| formula | case | method | remark | result |
|---|---|---|---|---|
| the reaction cyclo[C(CH2CH3)(O)CHCCHCH]* + O* → cyclo[C(CH2CH3)(O)CHCCCH]* + OH* on Ir(100) | - | r²SCAN+rVV10//rev-vdW-DF2 | not checked against measurements | surface reaction energy ΔE, each adsorbate in its own cell -0.15 eV |
| A-type lanthanum oxide | (Zr_{La} + O_{i}) complex, charge 0, spin 1/2, about Cs symmetry, nucleus: La with 7 O at 2.37 to 2.71 Å, 2.55 Å from the atom with the most spin, mean of 2 alike | HSE | this charge is never the stable one; the isotropic part lacks core polarization | ¹³⁹La A-tensor principal component (smallest in magnitude) -9.08 MHz; intermediate-magnitude principal value of the HFC tensor A(¹³⁹La) -11.8 MHz; largest-magnitude principal value of the ¹³⁹La hyperfine tensor -13.3 MHz |
| amorphous 1:4:1 indium-gallium-zinc oxide | O atom (neighbours Ga at 1.85 Å (which has 5 O), Ga at 1.87 Å (5 O), Ga at 1.99 Å (5 O)), melt-quench model no. 5, without defects, 1 eV smearing, energy calibration from the experimental ZnO peak position | r²SCAN with half a core hole | not checked against measurements; a learned potential made the glass | O K-edge XANES peak height (absolute cross section, peak 1 of 3) 1.03 Mb; σ_abs at O K-edge peak 2 of 3 1.28 Mb; O K-edge XAS peak height (absolute cross section, 3rd of 3 peaks) 1.01 Mb |
| bare β-Si3N4(0001) | C atom (in C2H5; bonded to 3 H and C; one of 2 alike) of reacted GaEt3 (split into C2H5Ga (on N) and 2 × C2H5 (on Si)), coverage 0.67 per nm² | PBEsol ΔSCF on r²SCAN+rVV10 geometries | its lab check passed, but had no case like this; the surface is metastable, as it has a lower form; other products may be lower | C 1s binding energy (referenced to the vacuum level of the adsorbate-free surface, calibrated to one measured line) 290.15 eV |